Simulation summary

r2SCAN run on Al3Sc [Pm-3m], L12 structure, under a constant hydrostatic tension of 2 GPa, in tension along [111], other stresses relaxed, stress and strain counted from the hydrostatic state finished: spacing of the Al-Al neighbours stretched most by the load at 0% strain in tension = 2.908 angstrom, spacing of the Al-Al neighbours stretched most by the load at 1% strain in tension = 2.926 angstrom, spacing of the Al-Al neighbours stretched most by the load at 2.5% strain in tension = 2.954 angstrom, spacing of the Al-Al neighbours stretched most by the load at 5% strain in tension = 3.000 angstrom, spacing of the Al-Al neighbours stretched most by the load at 7.5% strain in tension = 3.047 angstrom, spacing of the Al-Al neighbours stretched most by the load at 10% strain in tension = 3.096 angstrom
HSE06 run on rutile GeO2 [P42/mnm], Ga on Ge's site, charge 0, spin 1/2, about Cs symmetry, nucleus: Ga with 6 O at 1.88 to 2.06 Å, part of the defect, 2.06 Å from the atom with the most spin finished: ⁶⁹Ga quadrupole coupling constant = -13.0 MHz, η = 0.76, ∫(ρ↑ − ρ↓) dV over the atom's Voronoi cell = -0.006 electrons, net s-electron spin within the atom's projector augmented-wave sphere = -0.002 electrons, p-projected spin magnetization within the atom's PAW sphere = -0.005 electrons, Nd↑ − Nd↓ in the atom's PAW sphere = -0.001 electrons
optB86b-vdW on r2SCAN geometries run on molybdenum carbide (Mo2C) [Pbcn, no. 60], vacancy-mediated migration of Zn, on the Mo site, paired with a V_Mo, axes a < c < b (remark: the same calculation in r2SCAN missed its lab check) finished: diffusion activation energy at constant vacancy concentration = 2.52 eV
DLPNO-CCSD(T)/CBS//B3LYP-D4 plus ωB97M-V/SMD solvation run on aqueous cleavage of the Si-B bond of SiH2(OH)-BH3⁻ (a cluster model of boron-doped silicon) by HF with H3O⁺, microsolvated by 3 additional H2O, c(preassociated etchant) = 1 mol/L, direct path without an adduct (remark: this method missed its lab check) finished: free energy of the pre-reaction complex with respect to the isolated reactants at 25 °C = 5.0 kJ/mol, free energy ΔG at 25 °C of the first activated complex, for transfer of H, taking the separated reactants as zero = 65.1 kJ/mol, G_rel (intermediate, scissile bond intact, 25 °C, zero at separated reactants) = -14.2 kJ/mol, Gibbs energy of the second transition state relative to the separated reactants (Si-F forms, Si-B breaks and 2 H transfers, 25 °C) = -8.1 kJ/mol, ΔG(separated reactants → product complex) at 25 °C = -105.7 kJ/mol
PBEsol run on Al [Fm-3m, no. 225], atomic chlorine adsorbed on the (111) surface, unreconstructed, with the B step (close-packed, with a triangular microfacet), on the vicinal (332) surface with terraces 13.1 Å wide, one Cl per 8.5 Å of step, with Cl at the step, bonded to 1 Al of the terrace and 1 Al of the step's edge finished: z − z(unrelaxed step edge) = 0.44 angstrom, lateral offset from the unrelaxed step edge toward the lower terrace = 2.51 angstrom, nearest Cl–Al separation = 2.42 angstrom
r2SCAN run on substitutional P on the Si site at the CSL interface of B20-type CoSi(001) against O-terminated α-quartz SiO2(0001), solute substitution for Si at a distance of 1.2 Å from the interface plane, one solute per 1.54 nm², 8:7 surface-cell coincidence, 0° rotation, strain on SiO2 2.9% and 1.8% (remark: not checked against measurements; an idealized interface, with no sites tried inside the SiO2; the partner has distorted; r2SCAN probably overstates its magnetism; the host has moments that may be an artifact; the interface was relaxed in a higher electronic state) finished: bulk-to-segregation-site energy difference for the solute, substitutional in bulk CoSi as reference (negative = exothermic segregation) = -0.82 eV
r2SCAN run on amorphous phase of In-Ga-Zn-O with 5:1:6 cation stoichiometry, In atom (bonded to 6 O; 3.63 Å from the defect) at interstitial H (charge -1; as a hydroxyl; nearest metals Zn at 2.4 Å, In at 2.4 Å, Zn at 2.4 Å, In at 2.5 Å and Zn at 2.9 Å) (remark: such values missed their lab check, which had only other elements; a learned potential made the glass; the structure isn't a minimum in HSE06; it may ionize in a larger cell; metals trap two of the electrons, and in HSE06 such forms are almost never as stable as charge +1) finished: C_Q(¹¹⁵In) = -138 MHz, quadrupole asymmetry parameter η = 0.33
harmonic transition-state theory on r2SCAN+rVV10//rev-vdW-DF2 run on the reaction Ta((CH3)3CN)(N(CH3)2)* → Ta(N(CH3)2)* + (CH3)3CN* on Al-terminated Al3Ta(110) precovered with 17.2 Al per nm², 1.4 nm² cell (remark: the same calculation in rev-vdW-DF2 missed its lab check on clean surfaces' barriers; the surface itself rearranges; an adsorbed state may be short-lived; the barrier may be too high, as the path starts above the reactants' lowest state; the saddle has no imaginary mode on a rigid slab; a lower path, on which other bonds change too, may exist) finished: log10 of the reverse rate coefficient in s⁻¹ per surface site at 300 °C, for unit coverages of the reacting species = 2.1
r2SCAN+rVV10 run on hexafluoro-1,3-butadiene adsorbed on clean Pd(111), molecular adsorption, coverage 0.95 nm⁻² (remark: this method missed its lab check) finished: electronic adsorption energy ΔE_ads, exothermic negative = -2.77 eV
r2SCAN+rVV10 run on AlN with dual cation substitution by In (8.33%) and Lu (8.33%) in the layered-hexagonal (h-BN-type) phase, layers held planar, stress-free, Al40In4Lu4N48 SQS supercell, one configuration finished: CN_eff(Al) = 4.4, average first-shell bond length of Al = 1.958 angstrom, CN_eff(In) = 4.9, average first-shell bond length of In = 2.149 angstrom, CN_eff(Lu) = 4.8, average first-shell bond length of Lu = 2.167 angstrom
r2SCAN run on tin oxide (SnO2) [P42/mnm, no. 136], (1 1 0) surface, rutile structure, 16.8 Å thick slab, O-terminated on both sides, relaxed in a (1×1) surface cell, cleaved between atomic planes 0.75 Å apart, O atom 1.19 Å below the topmost atom finished: vertical shift from the bulk lattice site (positive towards the vacuum) = 0.16 angstrom, lateral atomic relaxation from the bulk-truncated position = 0.06 angstrom, Bader effective charge Q = -1.25 e, nearest O–Sn separation = 2.046 angstrom
r2SCAN+rVV10 run on fluorine-terminated m-ZrO2(-111) with a F surface density of 18.0 nm⁻², ligand transfer F* + AlCl(CH3)2 → Cl* + AlF(CH3)2, which hands Cl to a top Zr atom (originally bonded to 5 F and 3 O; already with 1 Cl in place of as many F), A = 1.33 nm² per surface cell (remark: the starting surface has a lower form; the surface is metastable, as it has a lower form) finished: chlorine-zirconium distance in the transition-state geometry, for the bond that forms = 3.41 angstrom, aluminum-fluorine distance in the transition-state geometry, for the bond that forms = 1.99 angstrom, Al-Cl separation at the saddle point (bond broken in the reaction) = 2.87 angstrom, r‡(F-Zr), shorter of two cleaved bonds = 2.24 angstrom, F-Zr distance at the transition state, a bond that the reaction breaks, longer of two = 2.34 angstrom, ν_imag of the transition state (lower bound) = 76 cm-1
PBEsol on r2SCAN geometries run on NbB2 [P6/mmm], K on Nb's site (remark: not checked against measurements) finished: solution energy of K relative to bulk K and bulk Nb = 5.36 eV
r2SCAN run on tantalum carbide (Ta2C) [P-3m1, no. 164], Pt_i migration finished: Bader charge on Pt at the saddle point = -1.94 e, magnetic moment of Pt at the transition state = 0 Bohr magnetons, saddle-point relaxation volume = 24.6 Å³, shortest Pt-Ta interatomic distance at the saddle point = 2.36 angstrom
rev-vdW-DF2 run on pristine (111) facet of Rh, ordered monolayer of the phosphonic acid C7H9O3P (R-PO(OH)2 → RPO3H* + ½ H2, R = benzyl), 4.6 molecules/nm², 2 per cell (remark: this kind of calculation missed its lab check; such tilts were far too large) finished: mean θ_tilt (tail axis to surface normal) = 45 deg
HISS run on 4H-SiC [P63mc], B on C's site next to a vacancy of Si, on the hexagonal site of C and the quasi-cubic site of Si, net spin 1 μB at charge -2 and 0 μB at charge -3 (remark: the same atoms are lower as another defect; this method missed its lab check) finished: charge-state transition level (-2/-3) referenced to the VBM = 3.00 eV, charge-state transition level (-2/-3) under the CBM = 0.68 eV
harmonic transition-state theory on optB88-vdW//rev-vdW-DF2 run on reaction Si3H8* → SiH3SiH2* + SiH3* on Si-terminated IrSi(011) (axes b < a < c) precovered with 4.4 PF3 per nm², lateral cell area: 1.57 nm² (remark: the same calculation in rev-vdW-DF2 missed its lab check on clean surfaces' barriers; the surface itself rearranges; a bond is so stretched that an adsorbate may be little more than its pieces; an adsorbed state may be short-lived; further bonds break past the saddle) finished: log10 of the reverse rate coefficient in s⁻¹ per surface site at 300 °C, for unit coverages of the reacting species = -5.4
ωB97X-D3(BJ) run on gas-phase oxidative addition Pt(CH3)2(cod) + HBr → PtH(CH3)2(cod)Br, cod: 1,5-cyclooctadiene (remark: the path may end in a higher isomer of the product) finished: S(products) − S(reactants) at 298 K and 1 bar = -146.9 J/(mol K), zero-point energy correction to the reaction enthalpy = 16.7 kJ/mol
r2SCAN+rVV10 on rev-vdW-DF2 geometries run on bare (10-10)-oriented AlN surface, ordered monolayer of the thiol C11H24OS (R-SH → RS* + H*, R = 11-hydroxyundecyl, H* on a surface anion) (remark: not checked against measurements; a small difference, which magnifies errors) finished: grafting energy per additional molecule between grafting densities of 2.59 and 3.24 nm⁻² (negative = favourable) = -3.8 eV, grafting energy per additional molecule between grafting densities of 3.24 and 4.32 nm⁻² (negative = favourable) = -4.3 eV
r2SCAN on r2SCAN+rVV10 geometries run on hydroxylated anatase TiO2(001) surface (4.7 terminal OH/nm²), surface O atom (bonded to 3 Ti, and to Hf of the adsorbate; 1.8 Å below the adsorbate-free surface's top heavy atom; one of 2 alike) beside intact adsorbed HfBr4, adsorbate coverage of 0.78 per nm² (remark: the real surface's full reconstruction is left out) finished: ground-state Bader charge of O = -1.27 e, Bader charge on core-ionised O, counting the hole's positive charge = -0.81 e, range of initial-state O 1s core-level shifts among like atoms (max − min) = 0.07 eV
r2SCAN run on a-In-Zn-O (cation ratio In:Zn = 5:1), O atom (bonded to 3 In and 1 Zn; 3.82 Å from the defect) at interstitial H (charge -1; as H on metal; nearest metals In at 1.9 Å, In at 1.9 Å, In at 3.2 Å, In at 3.2 Å and In at 3.5 Å) (remark: not checked against measurements; a learned potential made the glass; usually not the lowest form at this charge; includes a lasting rearrangement of the glass; without the cell's charged background, about 0.2 eV higher per unit of positive charge; with the core hole its sign may differ) finished: initial-state O 1s binding energy relative to the average for oxygen in the defect-free film = 0.01 eV, change in the atom's initial-state O 1s binding energy on introducing the defect = 0.17 eV
HSE06 + transition-state theory with r2SCAN prefactors run on H interstitial in amorphous In-Hf-Zn-O (In:Hf:Zn = 3:1:2), sample #6, 145 atoms (remark: a learned potential made the glass; the activation energy is too high, to judge by measurements on In-Ga-Zn oxides; corrected for the glass's own relaxation) finished: Ea of defect diffusion in charge state +1, 100–400 °C = 1.66 eV, base-10 logarithm of the diffusivity prefactor D0 in cm²/s in the +1 charge state, 100–400 °C = -0.9
harmonic transition-state theory on RPBE//rev-vdW-DF2 run on the reaction Si2H6* → SiH3SiH2* + H* on Ru(10-15) precovered with 5.9 Si per nm², 1.35 nm² cell (remark: an adsorbate has partly split; an adsorbed state may be short-lived; it may split as it lands) finished: log10 k_fwd (s⁻¹) at 200 °C = 13.0, log10 k_fwd (s⁻¹) at 300 °C = 13.1, log10 k_fwd (s⁻¹) at 400 °C = 13.1
HSE06 ΔSCF on r2SCAN geometries run on zinc blende GaAs [F-43m, no. 216], Mg_Ga–H_i complex, charge 0, atom: Mg with 1 H at 1.93 Å and 3 As at 2.48 to 2.51 Å, part of the defect (remark: such values missed their lab check, which had only other elements; one k-point can split like atoms by about 0.3 eV; the frozen core may make Mg's shifts 10 to 20% too large) finished: Mg 2p core-level shift with respect to Mg_Ga in the -1 charge state = 0.81 eV
r2SCAN on HSE06 geometries run on monoclinic HfO2 [P21/c, no. 14], Ba_Hf–v_O complex, charge -1, spin 1/2, on the O site with 3 Hf at a mean 2.08 Å, about C1 symmetry, nucleus: O with 4 Hf at 2.17 to 2.27 Å, 2.19 Å from the atom with the most spin finished: ¹⁷O quadrupole coupling constant = 0.53 MHz, ∫(ρ↑ − ρ↓) dV over the atom's Voronoi cell = 0.098 electrons
r2SCAN on HSE06 geometries run on h-BN [P63/mmc], B on N's site next to B on N's site, at the measured lattice, charge -1, spin 1/2, about Cs symmetry, nucleus: N with 3 B at 1.38 to 1.43 Å, 2.53 Å from the atom with the most spin finished: quadrupolar coupling constant CQ for nitrogen-14 = 1.01 MHz, ∫(ρ↑ − ρ↓) dV over the atom's Voronoi cell = -0.002 electrons
G0W0@ωB97X-D3(BJ)//ωB97X-D3(BJ) run on gaseous AgCl(NH3), name: amminechlorosilver (remark: not checked against measurements) finished: EB of occupied level 7 (numbered from the HOMO, degenerate levels grouped) = 22.2 eV, EB of occupied level 8 (numbered from the HOMO, degenerate levels grouped) = 30.1 eV
TASK run on H_i near the a-HfO2/a-Al2O3 interface, amorphous HfO2 layer, 2.7 Å away from interface 1, bonded to 1 oxygen when the charge is +1 and to 2 hafnium when it is -1 (remark: one site in one model; includes a wider rearrangement of the stack; its depth differs with its charge; the same calculation in HSE06 missed its lab check) finished: ε(+1/-1) − E_VBM, a-HfO2 = 2.96 eV
r2SCAN run on alpha-quartz SiO2 [P3221], Hf on Si's site next to interstitial Na, net spin 1 μB at charge 0 and 0 μB at charge -1 (remark: one charge is never the lowest (negative U); from an extrapolated curve; such values missed their lab check) finished: Franck–Condon relaxation energy in charge state -1 after a vertical transition from charge state 0 = 2.78 eV
r2SCAN run on Ru-Al compound RuAl [Pm-3m, no. 221], vacancy-mediated migration of Hf, at an Al lattice site with a paired Al vacancy, rich limits bounded by the pure elements or by spontaneously forming vacancies, no competing compounds included (remark: this method missed its lab check; a structure wasn't relaxed in its final electronic state; the vacancy wasn't relaxed in its final electronic state; diffusion in real samples may be far faster) finished: Q with thermal equilibrium vacancies (Ru-rich limit) = 5.90 eV, Q with thermal equilibrium vacancies (Al-rich limit) = 7.33 eV
PBEsol ΔSCF on r2SCAN+rVV10 geometries run on distorted form of the adsorbate-free c-TaN(100) surface, surface Ta atom (bonded to 5 N, and to O of the adsorbate; 0.4 Å below the adsorbate-free surface's top heavy atom; one of 2 alike) beside intact adsorbed O3, adsorbate coverage of 0.65 per nm² (remark: its lab check passed, but had no case like this; the thin slab distorts; the surface is metastable, as it has a lower form; the slab is probably too thin, so it may be 0.4 eV off; its calibration, in a metal, may not carry over; at best metastable, as a reacted form is lower) finished: binding energy of the Ta 4f7/2 photoemission line (zero at the Fermi level, calibrated using one measured line) = 23.77 eV
ωB97X-V run on gas-phase reaction Ru(C2H5)Cp(CO)2 + Si(CH3)(OSiH3)3 → Ru(C2H5)(CH3)(CO)2 + Si(OSiH3)3(cyclo[CHCHCHCHCH]), second reactant: a molecular model of a methyl; surface modeled: a low-k organosilicate finished: distance between the newly bonded Ru and C atoms in the first product = 2.07 angstrom, BO_Mayer(Ru–C) of the new bond in product 1 = 1.06, Hirshfeld partial charge on the Ru atom of the first product = 0.33 e